With r²SCAN, we obtain for a Te atom occupying a Sn lattice site in rutile SnO2 (substitution level 1/8) a lattice parameter along the a axis of 4.793 Å, a lattice parameter c of 3.234 Å, a ⟨d⟩ from the doped site to its 6 NNs of 2.143 Å and a relative variation of the volume per atom of 2.470 %. With GGA-PBEsol, we obtain for the (11-20) surface of BaCo2F6 in P-31m (10.6 Å film) a surface energy per unit area of 0.44 J m-2. Calculations on Hf2Co4Ga3 in C2/m with PET-OMat-S (machine-learned potential) yield an atomic volume of 14.2 Å³/atom. When undoped LaGaO3 (orthorhombic perovskite, Pnma) is measured, the band gap is 4.4 eV. Calculations on a P atom occupying an O lattice site in rhombohedral LaGaO3 in R-3c, #167 (with 4.17% phosphorus) with HSE06 yield a computed widest gap in the density of states around EF of 2.046 eV, a total spin magnetic moment of the cell of 1 μB and a max. atomic spin moment ms of 0.375 μB. With r²SCAN, we obtain for a neutral N vacancy defect (site 2 of 5) in monoclinic ordered Sc0.2In0.8N in Cm, #8 (30 atoms/cell) a total spin magnetic moment of the cell of 0.985 μB and a max. atomic spin moment ms of 0.078 μB. With PBEsol+SOC, we obtain for a Co atom occupying a Hf lattice site in monoclinic HfS3 in P21/m, #11 (substitution level 1/8) (remark: doubtful: the moment doesn't fit the electron count, so bands are partly filled on this k-mesh) a total spin magnetic moment of the cell of 0.877 μB, a max. atomic spin moment ms of 0.528 μB and a maximum absolute local orbital moment of 0.051 μB. Calculations on a (11-20)-oriented surface of rhombohedral Ag2GaAl4 in R-3m, #166 (t_film = 6.0 Å) with GGA-PBEsol yield a computed band gap of 0.00 eV. Calculations on a neutral In vacancy defect (site 4 of 5) in tetragonal MgLa3In12 in P4/mmm, #123 (vs. pure elements, 32 atoms/cell) with r²SCAN+D3(BJ)-ATM yield an energy of formation of 1.51 eV. Calculations on a neutral Ni vacancy (site 2 of 5) in Fe3Co2Pt2Ni5 in Pmm2 (48-atom cell) with GGA-PBEsol yield a density of states within about 0.4 eV of the Fermi energy of 0.866 states/eV per atom, a spin polarization around the Fermi energy of -42.21 %, a total spin magnetic moment of the cell of 61.73 μB and a max. atomic spin moment ms of 2.976 μB. Calculations on a (100)-oriented surface of tetragonal ScHfIr2 in I4/mmm, #139 (t_film = 4.4 Å) with r²SCAN yield a WF of 3.97 eV. With LDA, we obtain for an isolated sheet of triclinic NbSe2IBr in P-1, #2 (layer count 2) (remark: doubtful: the result may have an error that comes from the set-up or the analysis) a conduction-band effective mass of 0.85 m_0. Calculations on a (11-20)-oriented surface of hexagonal ordered Hf0.5Ti0.5N in P63/mmc, #194 (t_film = 4.6 Å) with HSE12 (remark: doubtful: it includes the strain energy of another functional's geometry) yield a surface energy per unit area of 2.78 J m-2. With GGA-PBEsol, we obtain for a neutral Ca vacancy defect in monoclinic Ca2YCu9 in C2/m, #12 (36 atoms/cell) a density of states within about 0.4 eV of the Fermi energy of 0.455 states/eV per atom. Calculations on Ca3Sn in P63/mmc with GGA-PBEsol yield a density of states within about 0.2 eV of the Fermi energy of 0.332 states/eV per atom, a modulus of rigidity (Hill average) of 22.56 GPa, a VRH-averaged elastic modulus E of 54.87 GPa, an elastic stiffness constant C11 of 56.93 GPa, an elastic stiffness constant C12 of 17.92 GPa and an elastic stiffness constant C13 of 17.35 GPa. Calculations on hexagonal La3AuGa3Ge2 in P-62m, #189 with r²SCAN yield a lattice parameter along the a axis of 7.393 Å, a lattice parameter c of 4.422 Å, a crystallographic density Dx of 7.679 g/cm^3, a mean NN distance of 2.904 Å and a shortest interatomic contact of 2.798 Å. With GGA-PBEsol, we obtain for a S atom occupying a Se lattice site (next to 2 Bi, 3 In and 1 La) in monoclinic LaIn2BiSe4 in P2/m, #10 (substitution level 1/16) a substitution energy E_sub of -0.06 eV. Calculations on monoclinic ordered Cs1.875K0.125CdPb in Cm, #8 with HSE06 yield a computed widest gap in the density of states around EF of 0.521 eV and a computed energy separation between the highest filled and lowest empty states of 0.521 eV. With GGA-PBEsol, we obtain for orthorhombic TiCuB in Cmcm, #63 (remark: without LO-TO splitting) a highest phonon wavenumber at q = 0 (without LO–TO splitting) of 876 1/cm. Calculations on a neutral Al-on-In antisite (site 3 of 5) in In5Al3As4Sb4 in R3m (64-atom cell) with GGA-PBEsol yield a computed energy separation between the highest filled and lowest empty states of 0.000 eV. With HSE06, we obtain for the (100) surface of ZrAuCu in I4mm (6.8 Å film) (remark: doubtful: it includes the strain energy of another functional's geometry) a surface energy per unit area of 1.90 J m-2. With LDA, we obtain for Ir2AuZn3 in Cmmm a density of states within about 0.4 eV of the Fermi energy of 0.237 states/eV per atom. With LDA, we obtain for a (110) thin film of Sc2ZrZn (slab thickness of about 9 Å, indexed in the ordered cell, Sc atoms nearest the surface replaced with Y) a density of states within about 0.2 eV of the Fermi energy of 1.095 states/eV per atom. With HSE03, we obtain for tetragonal NbRh in P4/mmm, #123 a density of states within about 0.4 eV of the Fermi energy of 0.759 states/eV per atom. With GGA-PBEsol, we obtain for an Al atom occupying a Si lattice site (site 2 of 3) in monoclinic SiO2 in C2/m, #12 (substitution level 1/12) a substitution energy E_sub of 2.70 eV. Calculations on Ti4MnCo in P2/m with r²SCAN yield a density of states within about 0.4 eV of the Fermi energy of 1.126 states/eV per atom. With HSE06, we obtain for tetragonal RuRhAl2 in P4/mmm, #123 a density of states within about 0.4 eV of the Fermi energy of 0.268 states/eV per atom. Calculations on the (10-10) surface of Zr2N in P-3m1 (14.1 Å film) with GGA-PBEsol yield a WF of 3.12 eV. Calculations on a (10-10) thin film of Hf2AlB6 (thickness ≈ 9 Å, indexed as {11-20} in the underlying hexagonal cell, Ti substituted for the outermost Hf) with r²SCAN yield a WF of 4.68 eV. With r²SCAN+D3(BJ), we obtain for a neutral Sb vacancy defect (4-fold site) in orthorhombic K2NaInSb2 in Cmce, #64 (24 atoms/cell) a total spin magnetic moment of the cell of 1 μB and a max. atomic spin moment ms of 0.114 μB. With r²SCAN+D3(BJ), we obtain for a neutral Rb interstitial in RbKSe5 in Cm (28-atom cell, from the pure elements) an energy of formation of -0.33 eV. Calculations on trigonal In2GaAl3P6 in P3m1, #156 with r²SCAN yield a lattice parameter along the a axis of 3.955 Å and a lattice parameter c of 19.59 Å. Calculations on monoclinic MnReFe4Al6 in C2/m, #12 with PBEsol+DMFT yield a largest screened d-shell local moment in the paramagnetic phase of 2.618 μB and a maximum equal-time d-shell moment of 2.960 μB.